| Formula | Space group | Functional | Lowest zone-centre optic mode frequency (negative when imaginary) [1/cm] |
|---|---|---|---|
| TaMo3N4 | C2/m | PET-OMAD-S (machine-learned potential) | 117.2 |